Simulation summary

Formula & Space group & Case & Method & Remark & Result \\
\hline
sodalite-type Sr4Al6O12Te & - & gap: HSE06, wavelength: 589, thickness: 500 & r²SCAN with spin-orbit coupling, by independent particles and with the shift to HSE06's gap, at 589 nm & - & refractive index at 589 nm, if that lies below the direct gap with spin-orbit coupling 1.77; birefringence at 589 nm, if that lies below the direct gap with spin-orbit coupling 0.000 \\
Sc2MoO6 & P312 & - & r²SCAN+rVV10 with independent particles and HSE06's gap, where absorption reaches 1 per μm & - & photon energy at which absorption reaches 1 per μm 3.52 eV \\
AgSb2Se3Br & P21/m & - & r²SCAN+rVV10 & - & density 5.99 g/cm³; cohesive energy 2.94 eV/atom \\
Au2ThF6 & P-62m & - & DFT-r2SCAN & - & density 9.25 g/cm³; energy above competing phases 284 meV/atom; cohesive energy 4.55 eV/atom \\
lutetium pyrosilicate & C2/m & - & DFT-r2SCAN & - & strongest Raman line above 50 cm⁻¹ 412 cm⁻¹; scattering efficiency of the strongest Raman line above 50 cm⁻¹ 15.4 10⁻⁹ per cm and steradian; scattering efficiency of all the Raman lines above 50 cm⁻¹, longitudinal ones aside 90.3 10⁻⁹ per cm and steradian; share of the strongest Raman line in the area of all above 50 cm⁻¹, longitudinal ones aside 17 %; highest vibration at Γ, without the longitudinal shift 1107 cm⁻¹ \\
BaZn(CO3)2 & R-3c & - & DFT-r2SCAN & - & energy above competing phases 23 meV/atom \\
NaCl-type lithium hydride & - & - & DFT-HSE06 & - & computed band gap 3.96 eV \\
LiThCuP2 & P3m1 & - & DFT-HSE06 & - & computed least direct gap 1.49 eV; computed band gap with spin-orbit coupling 0.99 eV \\
CaEr4Sn4Te11 & C2/m & - & DFT-r2SCAN & 4f levels left out & computed band gap 1.31 eV \\
NbNTeO7 & C2 & - & r²SCAN+D4 & - & volume 14.3 Å³ per atom \\
PtZnSi & F-43m & - & r²SCAN, from the optical spectrum & - & plasma energy of the free electrons 8.38 eV \\
Rb2PtCl4 & P4/mmm & - & G₀W₀@r²SCAN (with r²SCAN's spin-orbit coupling added) & - & computed least direct gap by G0W0 with spin-orbit coupling 4.53 eV; computed excess of the least direct gap over the band gap by G0W0 with spin-orbit coupling 0.00 eV \\